Relaxed structures from a DFT study of Ni at the coincidence interface of Ir(111) with β-Si3N4(0001)

They can include metastable forms and reference structures, such as a clean host or a free molecule. Learned potentials proposed many of the starting structures, and made any amorphous part.

A periodic cell (Ir124N96NiSi72, net moment 0.8 μB), relaxed in r2SCAN with the first 67 atoms held:
293
Lattice="13.5935 0 0 -6.7967 11.7723 0 -0.6622 -0.2067 22.9038" pbc="T T T"
Ir -0.175 1.789 1.442
Ir 5.171 1.795 1.435
Ir 10.735 1.868 1.389
Ir 0.954 4.197 1.37
Ir -2.969 6.338 1.383
Ir -3.002 11.196 1.44
Ir -0.253 11.193 1.434
Ir 9.219 4.051 1.47
Ir 7.773 6.46 1.53
Ir -0.32 6.565 1.455
Ir 2.485 6.605 1.521
Ir 5.256 11.116 1.526
Ir -1.621 4.132 1.635
Ir 3.691 4.161 1.587
Ir 6.486 4.155 1.584
Ir -4.312 8.729 1.578
Ir 1.13 8.877 1.57
Ir 3.842 8.855 1.643
Ir -5.702 11.151 1.582
Ir 2.544 11.29 1.57
Ir 2.469 1.737 1.694
Ir 7.839 1.787 1.68
Ir 5.148 6.513 1.658
Ir 6.515 8.815 1.656
Ir -1.596 8.893 1.679
Si 2.797 -0.15 20.997
N 4.523 0.003 20.964
N 11.264 1.145 21
N 2.027 1.412 20.97
N 6.979 1.462 20.963
Si 5.244 1.575 20.997
N 0.154 5.288 21.009
N 8.917 5.367 21.014
N -2.249 8.92 20.965
N 1.953 9.21 21.017
N 6.962 9.413 21.047
Si -1.275 10.36 20.984
Si -1.239 2.528 21.108
Si 9.57 3.732 21.108
N 4.636 4.958 21.062
Si -1.589 5.54 21.111
Si 5.614 6.447 21.135
Si 2.742 7.613 21.112
Si 5.185 9.518 21.121
N -2.284 3.933 21.216
N 4.514 7.858 21.194
N 8.872 -0.081 22.366
Si 10.645 0.282 22.378
Si 7.887 1.444 22.43
Si 1.595 2.211 22.436
N 4.719 2.359 22.413
N 2.426 3.825 22.381
Si 4.23 4.003 22.446
Si 1.222 5.179 22.379
Si 8.481 6.345 22.387
N 6.786 6.453 22.375
N 2.162 6.594 22.355
N -4.546 8.063 22.375
Si -2.733 8.147 22.429
Si -5.604 9.538 22.435
Si 1.342 10.043 22.408
N -0.333 10.408 22.403
N 4.593 10.528 22.363
N -4.419 10.777 22.409
N -0.151 2.511 22.5
N 9.013 2.805 22.5
N -2.12 6.487 22.5
Ir 11.981 1.029 3.635
Ir 1.073 5.693 3.635
Ir 9.274 5.688 3.648
Ir 3.862 0.972 3.743
Ir 6.497 0.972 3.743
Ir -4.333 10.395 3.744
Ir 1.107 10.447 3.737
Ir -1.624 10.466 3.741
Ir 1.071 0.991 3.8
Ir 9.277 1.036 3.811
Ir -0.266 3.344 3.8
Ir 2.427 3.342 3.833
Ir 5.151 3.343 3.756
Ir 7.903 3.37 3.786
Ir 10.619 3.366 3.809
Ir -1.616 5.7 3.786
Ir 3.773 5.711 3.783
Ir 6.526 5.689 3.789
Ir -2.971 8.034 3.81
Ir -0.25 8.048 3.772
Ir 7.906 8.031 3.77
Ir 2.437 8.082 3.778
Ir 5.169 8.064 3.825
Ir 6.55 10.422 3.805
Ir 3.84 10.457 3.764
Ir 7.907 0.228 5.943
Ir -0.282 0.207 6.018
Ir 2.435 0.215 5.977
Ir 5.168 0.219 5.993
Ir 10.629 0.208 5.99
Ir -1.628 2.546 5.981
Ir 1.078 2.558 6.013
Ir 3.809 2.558 5.982
Ir 6.542 2.569 5.969
Ir 9.262 2.591 6.008
Ir -2.991 4.937 5.985
Ir -0.246 4.923 5.973
Ir 2.449 4.933 5.972
Ir 5.151 4.907 5.973
Ir 7.884 4.94 5.988
Ir -4.363 7.268 5.955
Ir -1.61 7.263 5.961
Ir 1.121 7.279 5.98
Ir 3.798 7.283 6.014
Ir 6.526 7.269 6.019
Ir -5.698 9.629 5.982
Ir -2.993 9.627 5.957
Ir -0.266 9.636 5.952
Ir 2.455 9.64 5.968
Ir 5.178 9.635 6.025
Ir -0.251 6.494 8.142
Ir -1.629 8.827 8.123
Ir 1.093 8.847 8.148
Ir -2.985 11.185 8.132
Ir 2.469 1.757 8.233
Ir 5.193 1.788 8.181
Ir 7.919 1.803 8.186
Ir 10.63 1.791 8.23
Ir -1.609 4.149 8.162
Ir 1.089 4.148 8.201
Ir 3.797 4.138 8.181
Ir 6.54 4.135 8.181
Ir 9.261 4.157 8.229
Ir -3.049 6.538 8.198
Ir 5.152 6.467 8.186
Ir -4.352 8.831 8.231
Ir 3.788 8.839 8.198
Ir 6.513 8.849 8.228
Ir -5.719 11.221 8.226
Ir 2.472 11.214 8.157
Ir -0.182 11.262 8.151
Ir -0.282 1.76 8.265
Ir 2.418 6.488 8.343
Ir 7.902 6.524 8.26
Ir 5.16 11.177 8.335
Ir -1.488 10.419 10.171
Ni 9.289 0.99 10.293
Ir 2.448 3.341 10.335
Ir -1.672 5.831 10.252
Ir -0.286 8.04 10.295
Ir 5.074 7.988 10.334
Ir -4.336 10.455 10.347
Ir 3.936 0.915 10.4
Ir 6.763 0.973 10.425
Ir -0.243 3.265 10.413
Ir 5.221 3.289 10.407
Ir 7.948 3.364 10.405
Ir 10.668 3.442 10.406
Ir 6.531 5.683 10.388
Ir 1.166 10.394 10.353
Ir 11.84 0.938 10.476
Ir 1.175 1.052 10.498
Ir 3.811 5.55 10.48
Ir 9.21 5.809 10.507
Ir 7.84 8.12 10.495
Ir 6.573 10.432 10.502
Ir 0.969 5.623 10.569
Ir -2.935 8.213 10.579
Ir 2.31 7.99 10.666
Ir 3.788 10.344 10.661
N 2.17 9.663 11.958
Si 5.195 1.83 12.404
Si 9.379 3.752 12.449
N 7.017 9.308 12.358
Si 5.25 9.521 12.441
Si -1.425 10.381 12.436
N 4.34 0.197 12.489
N 11.553 1.087 12.496
N 1.705 1.233 12.498
N 6.834 1.34 12.486
Si -1.183 2.565 12.488
N -2.397 3.864 12.5
N 0.155 5.411 12.519
N 8.988 5.409 12.524
Si -1.568 5.515 12.499
Si 5.792 6.306 12.472
Si 3.23 6.897 12.51
N 4.785 7.818 12.47
N -2.33 8.896 12.486
Si -4.192 11.55 12.453
N 4.261 5.4 12.647
Si 1.551 10.218 13.643
N 9.076 0.041 13.691
N -0.24 10.326 13.745
Si 10.855 0.209 13.782
Si 7.963 1.414 13.775
Si 1.465 2.292 13.817
N 2.208 3.905 13.766
N -4.566 7.861 13.829
Si -2.815 8.012 13.847
Si -5.58 9.285 13.812
N -0.239 2.603 13.941
N 4.725 2.633 13.871
N 8.953 2.868 13.875
Si 3.919 4.181 13.883
Si 1.161 5.331 13.871
Si 8.391 6.245 13.877
N -2.092 6.406 13.904
N 2.241 6.74 13.91
N 4.761 10.356 13.879
N -4.563 10.684 13.907
N 6.639 6.32 13.952
N 2.008 9.311 15.14
N 4.523 0.015 15.21
N 4.513 7.849 15.25
Si -1.226 10.329 15.234
N 11.322 1.046 15.272
N 2.006 1.443 15.274
N 6.996 1.442 15.26
Si 5.237 1.658 15.26
Si -1.26 2.503 15.327
Si 9.522 3.736 15.302
N -2.309 3.924 15.295
N 4.491 4.998 15.332
N 0.186 5.385 15.325
N 8.837 5.362 15.327
Si -1.582 5.545 15.329
Si 5.561 6.407 15.332
Si 2.735 7.688 15.268
N -2.262 8.886 15.281
N 7.002 9.285 15.27
Si 5.246 9.471 15.298
Si -4.051 11.598 15.287
Si 1.535 10.158 16.637
N 9.047 0.004 16.67
Si 10.812 0.189 16.701
Si 7.997 1.437 16.692
Si 1.52 2.317 16.711
N 4.753 2.509 16.714
N 9.027 2.883 16.745
N 2.242 3.944 16.725
Si 1.2 5.387 16.734
Si 8.326 6.231 16.742
N 2.219 6.849 16.724
N -4.549 7.855 16.73
Si -2.782 8.041 16.718
Si -5.596 9.288 16.715
N -0.232 10.316 16.67
N 4.747 10.339 16.732
N -4.565 10.739 16.72
N -0.251 2.482 16.757
Si 4.008 4.124 16.751
N -2.057 6.42 16.762
N 6.553 6.404 16.766
N 4.518 0.005 18.114
N 11.322 1.042 18.148
N 2.008 1.446 18.147
N 7.011 1.456 18.136
Si 5.238 1.629 18.141
N -2.264 8.892 18.146
N 2.015 9.293 18.108
Si -1.23 10.342 18.119
Si -4.049 11.594 18.147
Si -1.243 2.491 18.195
Si 9.542 3.743 18.188
N -2.285 3.928 18.216
N 4.529 4.978 18.19
N 0.206 5.394 18.172
N 8.802 5.357 18.176
Si -1.563 5.551 18.2
Si 5.56 6.428 18.207
Si 2.747 7.675 18.171
N 4.512 7.858 18.196
N 6.999 9.314 18.162
Si 5.228 9.48 18.184
N 9.051 0 19.613
Si 10.816 0.194 19.585
Si 8.012 1.446 19.57
Si 1.52 2.319 19.582
N -0.252 2.481 19.638
N 4.748 2.496 19.58
N 9.04 2.896 19.635
N 2.254 3.943 19.645
Si 4.037 4.118 19.624
Si 1.202 5.379 19.599
Si 8.32 6.23 19.605
N -2.047 6.415 19.64
N 6.561 6.43 19.635
N 2.249 6.808 19.607
N -4.559 7.859 19.637
Si -2.784 8.033 19.578
Si -5.606 9.312 19.606
Si 1.523 10.142 19.565
N -0.236 10.331 19.555
N 4.728 10.345 19.616
N -4.554 10.737 19.58

A periodic cell (Ir125N96NiSi72, net moment 0.1 μB), relaxed in r2SCAN with the first 67 atoms held:
294
Lattice="13.5935 0 0 -6.7967 11.7723 0 -0.6622 -0.2067 22.9038" pbc="T T T"
Ir -0.175 1.789 1.442
Ir 5.171 1.795 1.435
Ir 10.735 1.868 1.389
Ir 0.954 4.197 1.37
Ir -2.969 6.338 1.383
Ir -3.002 11.196 1.44
Ir -0.253 11.193 1.434
Ir 9.219 4.051 1.47
Ir 7.773 6.46 1.53
Ir -0.32 6.565 1.455
Ir 2.485 6.605 1.521
Ir 5.256 11.116 1.526
Ir -1.621 4.132 1.635
Ir 3.691 4.161 1.587
Ir 6.486 4.155 1.584
Ir -4.312 8.729 1.578
Ir 1.13 8.877 1.57
Ir 3.842 8.855 1.643
Ir -5.702 11.151 1.582
Ir 2.544 11.29 1.57
Ir 2.469 1.737 1.694
Ir 7.839 1.787 1.68
Ir 5.148 6.513 1.658
Ir 6.515 8.815 1.656
Ir -1.596 8.893 1.679
Si 2.797 -0.15 20.997
N 4.523 0.003 20.964
N 11.264 1.145 21
N 2.027 1.412 20.97
N 6.979 1.462 20.963
Si 5.244 1.575 20.997
N 0.154 5.288 21.009
N 8.917 5.367 21.014
N -2.249 8.92 20.965
N 1.953 9.21 21.017
N 6.962 9.413 21.047
Si -1.275 10.36 20.984
Si -1.239 2.528 21.108
Si 9.57 3.732 21.108
N 4.636 4.958 21.062
Si -1.589 5.54 21.111
Si 5.614 6.447 21.135
Si 2.742 7.613 21.112
Si 5.185 9.518 21.121
N -2.284 3.933 21.216
N 4.514 7.858 21.194
N 8.872 -0.081 22.366
Si 10.645 0.282 22.378
Si 7.887 1.444 22.43
Si 1.595 2.211 22.436
N 4.719 2.359 22.413
N 2.426 3.825 22.381
Si 4.23 4.003 22.446
Si 1.222 5.179 22.379
Si 8.481 6.345 22.387
N 6.786 6.453 22.375
N 2.162 6.594 22.355
N -4.546 8.063 22.375
Si -2.733 8.147 22.429
Si -5.604 9.538 22.435
Si 1.342 10.043 22.408
N -0.333 10.408 22.403
N 4.593 10.528 22.363
N -4.419 10.777 22.409
N -0.151 2.511 22.5
N 9.013 2.805 22.5
N -2.12 6.487 22.5
Ir 11.987 1.025 3.637
Ir 1.079 5.692 3.635
Ir 9.281 5.685 3.647
Ir 3.87 0.973 3.743
Ir 6.502 0.971 3.745
Ir 5.157 3.341 3.749
Ir -4.32 10.392 3.74
Ir 1.117 10.443 3.744
Ir -1.611 10.466 3.74
Ir 1.082 0.992 3.795
Ir 9.283 1.033 3.808
Ir -0.251 3.341 3.787
Ir 2.439 3.339 3.83
Ir 7.912 3.364 3.789
Ir 10.629 3.362 3.81
Ir -1.606 5.696 3.785
Ir 3.781 5.703 3.78
Ir 6.536 5.681 3.788
Ir -2.961 8.03 3.807
Ir -0.244 8.048 3.773
Ir 7.915 8.025 3.766
Ir 2.445 8.072 3.77
Ir 5.176 8.058 3.826
Ir 6.566 10.424 3.796
Ir 3.846 10.45 3.762
Ir 7.921 0.223 5.94
Ir -2.984 9.63 5.937
Ir -0.261 0.196 6.018
Ir 2.456 0.211 5.972
Ir 5.194 0.21 6.005
Ir 10.645 0.206 5.971
Ir -1.61 2.546 5.973
Ir 1.096 2.552 5.998
Ir 3.829 2.552 5.977
Ir 6.563 2.562 5.977
Ir 9.278 2.582 6.009
Ir -2.978 4.931 5.983
Ir -0.233 4.912 5.965
Ir 2.467 4.93 5.977
Ir 5.166 4.899 5.972
Ir 7.901 4.935 5.989
Ir -4.346 7.263 5.952
Ir -1.597 7.258 5.959
Ir 1.136 7.272 5.968
Ir 3.813 7.277 6.006
Ir 6.543 7.262 6.011
Ir -5.678 9.621 5.974
Ir -0.25 9.63 5.953
Ir 2.478 9.641 5.965
Ir 5.197 9.627 6.009
Ir -0.241 6.491 8.133
Ir -1.612 8.828 8.126
Ir 1.105 8.838 8.131
Ir -2.958 11.171 8.132
Ir -0.25 1.759 8.241
Ir 2.494 1.754 8.227
Ir 5.21 1.778 8.182
Ir 7.937 1.78 8.2
Ir 10.663 1.796 8.216
Ir -1.591 4.144 8.155
Ir 1.111 4.145 8.193
Ir 3.82 4.125 8.176
Ir 6.56 4.123 8.188
Ir 9.278 4.153 8.221
Ir -3.023 6.53 8.196
Ir 5.181 6.452 8.178
Ir -4.325 8.825 8.221
Ir 3.801 8.822 8.204
Ir 6.547 8.837 8.214
Ir -5.679 11.214 8.219
Ir -0.164 11.239 8.163
Ir 2.496 11.182 8.187
Ir 2.441 6.479 8.331
Ir 7.926 6.51 8.253
Ir 5.228 11.187 8.26
Ir -1.653 5.803 10.242
Ir -1.473 10.412 10.194
Ir 9.326 0.957 10.334
Ir 2.47 3.339 10.329
Ir -0.259 8.032 10.276
Ir 5.126 7.983 10.318
Ir 3.944 0.907 10.395
Ir -0.218 3.28 10.41
Ir 5.233 3.278 10.411
Ir 7.971 3.348 10.42
Ir 10.694 3.418 10.42
Ir 6.56 5.677 10.395
Ir 1.19 10.342 10.42
Ir -4.307 10.449 10.351
Ir 3.909 10.375 10.432
Ir 11.943 0.946 10.473
Ir 6.737 0.97 10.456
Ir 1.18 1.052 10.483
Ir 3.84 5.543 10.479
Ir 0.995 5.595 10.547
Ir 9.229 5.8 10.506
Ir 7.875 8.101 10.457
Ir 6.633 10.43 10.494
Ir 2.432 8.042 10.57
Ir -2.9 8.204 10.591
N 1.535 9.284 12.196
Si 5.158 1.848 12.414
N 6.976 9.369 12.363
Si 5.205 9.55 12.398
N 4.297 0.224 12.496
N 11.549 1.097 12.503
N 1.676 1.252 12.496
N 6.788 1.343 12.507
Si -1.194 2.582 12.479
Si 9.368 3.761 12.453
N -2.394 3.888 12.515
N 8.994 5.422 12.538
Si -1.622 5.569 12.494
Si 5.806 6.304 12.469
Si 3.275 6.902 12.466
Ni 0.728 7.605 12.455
N 4.804 7.827 12.459
N -2.377 8.932 12.516
Si -1.482 10.417 12.473
Si -4.227 11.567 12.453
N 0.16 5.689 12.55
N 4.262 5.409 12.664
N 9.025 0.01 13.663
Si 1.417 10.199 13.704
Si 10.811 0.209 13.765
Si 7.932 1.41 13.776
Si 1.436 2.304 13.813
N 2.182 3.928 13.759
N -4.607 7.882 13.835
Si -5.62 9.31 13.805
N -0.346 10.406 13.824
N 4.691 2.648 13.885
N -0.259 2.656 13.94
N 8.939 2.863 13.876
Si 3.904 4.195 13.89
Si 1.147 5.327 13.902
Si 8.377 6.257 13.881
N -2.128 6.438 13.92
N 2.193 6.812 13.86
Si -2.862 8.049 13.869
N 4.701 10.353 13.855
N -4.598 10.706 13.911
N 6.625 6.321 13.962
N 4.464 0.051 15.245
N 4.483 7.86 15.242
N 1.941 9.315 15.183
N 11.291 1.052 15.259
N 1.965 1.465 15.272
N 6.968 1.458 15.267
Si 5.207 1.675 15.272
Si -1.289 2.514 15.322
Si 9.497 3.742 15.303
N -2.334 3.938 15.299
N 4.452 5.019 15.338
N 0.164 5.403 15.332
N 8.819 5.37 15.331
Si -1.618 5.561 15.336
Si 5.538 6.419 15.333
Si 2.711 7.724 15.279
N -2.313 8.911 15.309
N 6.967 9.301 15.266
Si 5.213 9.485 15.28
Si -1.3 10.371 15.284
Si -4.098 11.621 15.292
N 9.02 0.013 16.671
Si 10.787 0.197 16.695
Si 7.972 1.449 16.694
Si 1.49 2.329 16.713
N 4.733 2.528 16.726
N 9.008 2.89 16.746
N 2.218 3.955 16.726
Si 1.18 5.397 16.745
Si 8.302 6.237 16.745
N 2.203 6.854 16.717
N -4.58 7.863 16.736
Si -2.815 8.053 16.735
Si -5.626 9.297 16.711
Si 1.494 10.171 16.666
N -0.271 10.339 16.696
N 4.72 10.346 16.723
N -4.602 10.753 16.721
N -0.278 2.493 16.752
Si 3.985 4.137 16.761
N -2.079 6.432 16.772
N 6.529 6.411 16.766
N 4.495 0.015 18.127
N 11.306 1.046 18.144
N 1.989 1.455 18.143
N 6.994 1.465 18.142
Si 5.221 1.637 18.148
N 1.994 9.297 18.118
Si -1.255 10.352 18.141
Si -4.071 11.602 18.148
Si -1.261 2.496 18.195
Si 9.527 3.749 18.189
N -2.3 3.935 18.217
N 4.51 4.988 18.196
N 0.191 5.403 18.177
N 8.786 5.362 18.176
Si -1.58 5.557 18.205
Si 5.544 6.435 18.211
Si 2.733 7.681 18.172
N 4.495 7.865 18.192
N -2.287 8.901 18.16
N 6.979 9.32 18.163
Si 5.211 9.488 18.179
N 9.043 0.003 19.612
Si 10.808 0.197 19.585
Si 8.005 1.45 19.57
Si 1.512 2.321 19.584
N -0.261 2.484 19.634
N 4.739 2.501 19.586
N 9.034 2.899 19.634
N 2.246 3.946 19.644
Si 4.028 4.122 19.63
Si 1.196 5.381 19.601
Si 8.312 6.232 19.608
N -2.057 6.418 19.645
N 6.552 6.434 19.633
N 2.242 6.81 19.606
N -4.569 7.861 19.639
Si -2.797 8.035 19.587
Si -5.616 9.315 19.604
Si 1.516 10.146 19.575
N -0.243 10.336 19.561
N 4.719 10.348 19.616
N -4.566 10.741 19.58

A periodic cell (Ir124N96NiSi72), relaxed in r2SCAN with the first 67 atoms held:
293
Lattice="13.5935 0 0 -6.7967 11.7723 0 -0.6622 -0.2067 22.9038" pbc="T T T"
Ir -0.175 1.789 1.442
Ir 5.171 1.795 1.435
Ir 10.735 1.868 1.389
Ir 0.954 4.197 1.37
Ir -2.969 6.338 1.383
Ir -3.002 11.196 1.44
Ir -0.253 11.193 1.434
Ir 9.219 4.051 1.47
Ir 7.773 6.46 1.53
Ir -0.32 6.565 1.455
Ir 2.485 6.605 1.521
Ir 5.256 11.116 1.526
Ir -1.621 4.132 1.635
Ir 3.691 4.161 1.587
Ir 6.486 4.155 1.584
Ir -4.312 8.729 1.578
Ir 1.13 8.877 1.57
Ir 3.842 8.855 1.643
Ir -5.702 11.151 1.582
Ir 2.544 11.29 1.57
Ir 2.469 1.737 1.694
Ir 7.839 1.787 1.68
Ir 5.148 6.513 1.658
Ir 6.515 8.815 1.656
Ir -1.596 8.893 1.679
Si 2.797 -0.15 20.997
N 4.523 0.003 20.964
N 11.264 1.145 21
N 2.027 1.412 20.97
N 6.979 1.462 20.963
Si 5.244 1.575 20.997
N 0.154 5.288 21.009
N 8.917 5.367 21.014
N -2.249 8.92 20.965
N 1.953 9.21 21.017
N 6.962 9.413 21.047
Si -1.275 10.36 20.984
Si -1.239 2.528 21.108
Si 9.57 3.732 21.108
N 4.636 4.958 21.062
Si -1.589 5.54 21.111
Si 5.614 6.447 21.135
Si 2.742 7.613 21.112
Si 5.185 9.518 21.121
N -2.284 3.933 21.216
N 4.514 7.858 21.194
N 8.872 -0.081 22.366
Si 10.645 0.282 22.378
Si 7.887 1.444 22.43
Si 1.595 2.211 22.436
N 4.719 2.359 22.413
N 2.426 3.825 22.381
Si 4.23 4.003 22.446
Si 1.222 5.179 22.379
Si 8.481 6.345 22.387
N 6.786 6.453 22.375
N 2.162 6.594 22.355
N -4.546 8.063 22.375
Si -2.733 8.147 22.429
Si -5.604 9.538 22.435
Si 1.342 10.043 22.408
N -0.333 10.408 22.403
N 4.593 10.528 22.363
N -4.419 10.777 22.409
N -0.151 2.511 22.5
N 9.013 2.805 22.5
N -2.12 6.487 22.5
Ir 11.979 1.026 3.64
Ir 1.072 5.694 3.636
Ir 9.274 5.686 3.649
Ir 6.496 0.97 3.749
Ir -4.331 10.393 3.745
Ir 1.104 10.446 3.741
Ir -1.623 10.466 3.745
Ir 1.068 0.991 3.797
Ir 3.862 0.972 3.75
Ir 9.268 1.028 3.821
Ir -0.261 3.344 3.789
Ir 2.429 3.341 3.832
Ir 5.147 3.342 3.75
Ir 7.901 3.366 3.79
Ir 10.618 3.362 3.812
Ir -1.616 5.696 3.785
Ir 3.774 5.71 3.783
Ir 6.527 5.684 3.79
Ir -2.97 8.032 3.809
Ir 7.905 8.028 3.769
Ir -0.251 8.053 3.781
Ir 2.435 8.079 3.773
Ir 5.168 8.063 3.827
Ir 6.55 10.422 3.804
Ir 3.838 10.454 3.767
Ir -0.281 0.206 6.011
Ir 2.438 0.212 5.976
Ir 5.182 0.202 6.021
Ir 7.896 0.224 5.958
Ir 10.627 0.205 5.991
Ir -1.628 2.546 5.978
Ir 1.081 2.555 6.008
Ir 3.812 2.551 5.982
Ir 6.543 2.555 5.981
Ir 9.26 2.584 6.012
Ir -2.993 4.936 5.983
Ir -0.247 4.918 5.97
Ir 2.45 4.931 5.967
Ir 5.151 4.899 5.973
Ir 7.882 4.936 5.99
Ir -4.363 7.266 5.955
Ir -1.607 7.261 5.961
Ir 1.122 7.276 5.981
Ir 3.797 7.281 6.012
Ir 6.527 7.266 6.016
Ir -5.697 9.625 5.978
Ir -2.988 9.627 5.958
Ir -0.27 9.641 5.973
Ir 2.446 9.643 5.977
Ir 5.178 9.631 6.024
Ir -0.246 6.488 8.14
Ir -1.636 8.82 8.125
Ir 1.082 8.854 8.143
Ir -2.988 11.172 8.131
Ni -0.147 11.274 8.11
Ir 2.473 1.751 8.23
Ir 5.197 1.773 8.18
Ir 7.909 1.787 8.194
Ir 10.647 1.797 8.219
Ir -1.607 4.15 8.157
Ir 1.095 4.145 8.199
Ir 3.798 4.132 8.181
Ir 6.538 4.128 8.185
Ir 9.261 4.159 8.222
Ir -3.053 6.53 8.196
Ir 5.152 6.461 8.187
Ir -4.357 8.825 8.229
Ir 3.787 8.836 8.197
Ir 6.513 8.841 8.228
Ir -5.718 11.219 8.219
Ir 2.468 11.203 8.16
Ir -0.273 1.761 8.253
Ir 2.419 6.486 8.341
Ir 7.898 6.518 8.262
Ir 5.171 11.169 8.321
Ir -1.406 10.46 10.101
Ir -1.672 5.838 10.248
Ir 9.295 1.003 10.325
Ir 2.455 3.334 10.333
Ir -0.285 8.04 10.285
Ir 5.074 7.989 10.333
Ir -4.359 10.452 10.346
Ir 3.935 0.898 10.38
Ir 6.718 0.96 10.448
Ir -0.234 3.268 10.413
Ir 5.211 3.283 10.41
Ir 7.948 3.37 10.416
Ir 10.682 3.428 10.418
Ir 6.529 5.683 10.389
Ir 1.153 10.409 10.358
Ir 11.901 0.941 10.482
Ir 1.17 1.054 10.496
Ir 3.814 5.548 10.483
Ir 9.214 5.811 10.509
Ir 7.845 8.111 10.487
Ir -2.929 8.229 10.542
Ir 6.583 10.425 10.509
Ir 0.967 5.628 10.559
Ir 2.315 8.002 10.653
Ir 3.796 10.355 10.657
N 2.168 9.669 11.936
Si 5.173 1.836 12.405
N 7.01 9.313 12.363
Si 5.245 9.524 12.44
Si -1.43 10.381 12.39
Si -4.199 11.554 12.447
N 4.332 0.194 12.465
N 11.579 1.094 12.507
N 1.708 1.244 12.496
N 6.816 1.351 12.491
Si -1.172 2.578 12.496
Si 9.385 3.763 12.454
N -2.391 3.871 12.505
N 0.158 5.419 12.514
N 8.993 5.417 12.527
Si -1.565 5.523 12.494
Si 5.792 6.312 12.472
Si 3.229 6.899 12.499
N 4.782 7.822 12.468
N -2.333 8.901 12.458
N 4.263 5.403 12.646
Si 1.541 10.227 13.633
N 9.074 0.051 13.675
N -0.249 10.331 13.719
Si 10.861 0.216 13.78
Si 7.959 1.425 13.771
Si 1.469 2.3 13.819
N 2.208 3.914 13.766
N -4.564 7.87 13.822
Si -2.813 8.023 13.831
Si -5.582 9.291 13.811
N -0.233 2.617 13.949
N 4.712 2.634 13.875
N 8.952 2.876 13.876
Si 3.918 4.188 13.884
Si 1.161 5.338 13.867
Si 8.393 6.255 13.876
N -2.089 6.416 13.897
N 2.242 6.747 13.902
N 4.755 10.359 13.878
N -4.565 10.691 13.904
N 6.64 6.328 13.953
N 2.004 9.318 15.129
N 4.521 0.02 15.203
N 4.512 7.854 15.249
Si -1.229 10.336 15.218
N 11.322 1.053 15.272
N 2.006 1.449 15.274
N 6.994 1.449 15.257
Si 5.233 1.661 15.26
Si -1.259 2.51 15.329
Si 9.522 3.744 15.303
N -2.309 3.932 15.294
N 4.492 5.003 15.332
N 0.186 5.393 15.321
N 8.838 5.369 15.327
Si -1.582 5.554 15.324
Si 5.561 6.413 15.332
Si 2.734 7.694 15.261
N -2.263 8.892 15.269
N 7.001 9.29 15.269
Si 5.245 9.475 15.297
Si -4.051 11.603 15.284
Si 1.532 10.162 16.63
N 9.046 0.009 16.663
Si 10.811 0.193 16.7
Si 7.996 1.442 16.689
Si 1.52 2.321 16.712
N 4.752 2.513 16.715
N 9.026 2.888 16.744
N 2.242 3.949 16.724
Si 1.199 5.393 16.731
Si 8.326 6.237 16.742
N 2.219 6.855 16.718
N -4.549 7.861 16.726
Si -2.782 8.047 16.71
Si -5.596 9.293 16.713
N -0.235 10.321 16.658
N 4.746 10.343 16.731
N -4.565 10.743 16.717
N -0.251 2.487 16.759
Si 4.008 4.128 16.751
N -2.057 6.426 16.759
N 6.553 6.409 16.766
N 4.518 0.008 18.111
N 11.321 1.045 18.148
N 2.008 1.449 18.147
N 7.011 1.458 18.135
Si 5.237 1.632 18.141
N -2.264 8.895 18.141
N 2.012 9.297 18.102
Si -1.23 10.345 18.113
Si -4.049 11.597 18.145
Si -1.244 2.494 18.195
Si 9.542 3.747 18.188
N -2.286 3.932 18.215
N 4.529 4.981 18.19
N 0.206 5.398 18.169
N 8.802 5.361 18.176
Si -1.564 5.556 18.197
Si 5.559 6.431 18.207
Si 2.746 7.678 18.168
N 4.511 7.861 18.195
N 6.999 9.317 18.161
Si 5.228 9.483 18.184
N 9.05 0.001 19.611
Si 10.815 0.195 19.584
Si 8.011 1.447 19.569
Si 1.52 2.32 19.582
N -0.253 2.482 19.638
N 4.748 2.497 19.58
N 9.04 2.898 19.634
N 2.254 3.945 19.644
Si 4.036 4.119 19.624
Si 1.201 5.381 19.597
Si 8.321 6.232 19.605
N -2.047 6.417 19.639
N 6.561 6.432 19.635
N 2.249 6.811 19.605
N -4.558 7.861 19.635
Si -2.784 8.036 19.576
Si -5.606 9.314 19.605
Si 1.522 10.143 19.563
N -0.237 10.332 19.551
N 4.728 10.346 19.616
N -4.553 10.739 19.579
